{"formula": "TiMo8", "sg": "I4/mmm", "xc": "rev-vdW-DF2", "density of states within about 0.4 eV of the Fermi level [states/eV per atom]": 0.599}
{"formula": "(110) TiNb4Mo5 surface", "sg": "P4/mmm", "case": "4.5 Å film", "xc": "PBEsol", "remark": "doubtful", "density of states within about 0.2 eV of the Fermi level [states/eV per atom]": 1.616}
{"formula": "Pb4GeTe5", "sg": "I4", "xc": "PET-MAD-S 1.6 (machine-learned potential)", "volume [Å³/atom]": 33.8}
{"formula": "Ge6Si5C", "sg": "Pm", "xc": "PBEsol", "density of states within about 0.4 eV of the Fermi level [states/eV per atom]": 0.082}
{"formula": "Cd3Zn2Se2Te3", "sg": "Imm2", "xc": "Stillinger-Weber (force field)", "remark": "without LO-TO splitting", "highest zone-center phonon [cm-1]": 305}
{"formula": "(001) Pt3S2Se2Te2 surface", "sg": "C2/m", "case": "17.4 Å film", "xc": "PBEsol", "surface energy [J/m2]": 0.78}
{"formula": "Ga5AlP4As2", "sg": "Cm", "xc": "HISS+SOC", "theoretical band gap [eV]": 2.35}
{"formula": "Y3Ag2Al", "sg": "C2/m", "xc": "PBEsol", "theoretical band gap [eV]": 0.00}
{"formula": "(100) Ti2WSi2 surface", "sg": "P4/mbm", "case": "9.7 Å film", "xc": "r2SCAN", "surface energy [J/m2]": 2.76}
{"formula": "Ag5AuO4", "sg": "C2/m", "xc": "mTASK", "density of states within about 0.4 eV of the Fermi level [states/eV per atom]": 0.487}
{"formula": "FeRh2In", "sg": "Fm-3m", "case": "substitutional copper on the rhodium site, 1 in 16", "xc": "PBEsol", "substitution energy [eV]": 0.81}
{"formula": "Pb6Sn2TeS3Se4", "sg": "Cm", "xc": "r2SCAN", "formation energy [eV/atom]": -0.58}
{"formula": "Sc3GaN4", "sg": "Pmmm", "case": "substitutional silicon on the nitrogen site (site 4 of 5), 6.25% Si", "xc": "r2SCAN", "remark": "doubtful", "net spin moment of the cell [μB]": 0.200, "largest spin moment on one atom [μB]": 0.062}
{"formula": "MoCoNi2Si5", "sg": "I-4m2", "xc": "r2SCAN", "lattice constant a [Å]": 3.762, "lattice constant c [Å]": 16.91}
{"formula": "Bi2CuO4", "sg": "I4/mmm", "case": "In substituting for Cu, 1 in 5", "xc": "BEEF-vdW", "density of states within about 0.4 eV of the Fermi level [states/eV per atom]": 0.079}
{"formula": "(11-20) LaYS2 surface", "sg": "R-3m", "case": "5.9 Å film", "xc": "HSE06", "remark": "doubtful: it includes the strain energy of another functional's geometry", "surface energy [J/m2]": 1.03}
{"formula": "HfZr3C2N2", "sg": "Pmm2", "case": "substitutional molybdenum on the zirconium site (site 3 of 3), 1 in 12", "xc": "r2SCAN", "substitution energy [eV]": 2.61}
{"formula": "La4AsTe3", "sg": "R-3m", "xc": "PBEsol", "bulk modulus [GPa]": 64}
{"formula": "MoN", "sg": "P3m1", "case": "W substituting for Mo, 1 in 18", "xc": "r2SCAN+rVV10", "density of states within about 0.4 eV of the Fermi level [states/eV per atom]": 0.543}
{"formula": "L12 PdCu3", "sg": "Pm-3m", "xc": "BEEF-vdW", "density of states within about 0.4 eV of the Fermi level [states/eV per atom]": 0.371}
{"formula": "Hf3RhCoCuAl3", "sg": "P-6", "case": "neutral aluminum-on-hafnium antisite defect, 27-atom cell", "xc": "HSE06", "density of states within about 0.4 eV of the Fermi level [states/eV per atom]": 0.289}
{"formula": "Y2Pd4InGe3", "sg": "C222", "case": "substitutional tantalum on the yttrium site, 1 in 6", "xc": "HSE06", "substitution energy [eV]": 3.14}
{"formula": "(10-10) Sc3RhIn3Sn2 surface", "sg": "P-62m", "case": "19.0 Å film", "xc": "r2SCAN", "mean distance to the nearest neighbour [Å]": 2.796, "distance between the film's outermost nuclei [Å]": 17.30, "shortest distance between two atoms [Å]": 2.676}
{"formula": "YPd2ZnGa2", "sg": "P-3m1", "case": "(11-20) surface, 8.5 Å film", "xc": "r2SCAN", "work function [eV]": 4.28}